First-principles data

According to HSE, a regular As-As bond near the Al2O3/As-terminated In0.5Ga0.5As(001) interface (1.2 Å into the In0.5Ga0.5As from interface 1, the upper As-terminated (001) face of In0.5Ga0.5As against Al2O3, at a site bonded to 1 As + 1 Ga + 1 In) (remark: one site in one model) has a shortest distance across the site, As-As (charge state +2) of 4.30 Å.